Computed values

crystal & symmetry & case & functional & remark & result \\
\hline
4H-SiC & P63mc & Ti on Si's site next to a vacancy of Si, 4H polytype, charge -2, spin 1, on the hexagonal site of Si and the quasi-cubic site of Si, about Cs symmetry & r²SCAN on HSE06 geometries & - & sum of C atomic spin populations 1.94 electrons; sum of Si atomic spin populations 0.07 electrons; sum of Ti atomic spin populations -0.01 electrons \\
alpha-quartz SiO$_2$ & P3$_2$21, #154 & C$_\text{Si}$ center, charge state +1, total spin 1/2, approximate point group C1 & r²SCAN on HSE06 geometries & - & sum of C atomic spin populations 0.00 electrons; sum of O atomic spin populations 1.01 electrons; sum of Si atomic spin populations -0.01 electrons \\
cubic diamond (C) & - & Cu$_\text{C}$ center, spin-1/2 center with charge -2, near-Cs symmetry & DD-PBE0 on HSE06 geometries & - & sum of C atomic spin populations 0.62 electrons; sum of Cu atomic spin populations 0.38 electrons \\
beta-Ga$_2$O$_3$ & C2/m, #12 & C$_\text{O}$ center, +3 charge state, spin-1/2, at the O site with 3 Ga neighbors at an average distance of 1.91 Å, near-C1 symmetry & r²SCAN on HSE06 geometries & this charge is never the stable one & sum of C atomic spin populations 0.65 electrons; sum of Ga atomic spin populations 0.09 electrons; sum of O atomic spin populations 0.26 electrons \\
monoclinic ordered Hf$_{0.5}$Zr$_{0.5}$O$_2$ & Pc, #7 & C$_\text{O}$-V$_\text{O}$ associate, polar orthorhombic phase, Hf and Zr in alternate (001) planes, charge +1, spin 1/2, on the O site with 2 Hf and 2 Zr at a mean 2.19 Å and the O site with 2 Hf and 2 Zr at a mean 2.19 Å, about C1 symmetry & PBEsol on HSE06 geometries & this charge is never the stable one & sum of C atomic spin populations 0.63 electrons; sum of Hf atomic spin populations 0.03 electrons; sum of O atomic spin populations 0.25 electrons; sum of Zr atomic spin populations 0.09 electrons \\
Si & - & C$_\text{Si}$-N$_\text{Si}$ associate, q = 0, S = 1/2, approximately C_3v symmetry & r²SCAN on HSE06 geometries & sensitive to the k-mesh & sum of C atomic spin populations 0.47 electrons; sum of N atomic spin populations 0.01 electrons; sum of Si atomic spin populations 0.53 electrons \\
wurtzite ZnO & P63mc & C on O's site, charge +1, spin 3/2, about C3v symmetry & HSE06 & this charge is never the stable one & sum of C atomic spin populations 2.01 electrons; sum of O atomic spin populations 0.55 electrons; sum of Zn atomic spin populations 0.45 electrons \\
monoclinic HfO$_2$ & P2$_1$/c, #14 & C$_\text{O}$ center, -1 charge state, spin-1/2, at the O site with 4 Hf neighbors at an average distance of 2.20 Å, near-C1 symmetry & HSE06 & this charge is never the stable one & sum of C atomic spin populations 0.69 electrons; sum of Hf atomic spin populations 0.12 electrons; sum of O atomic spin populations 0.18 electrons \\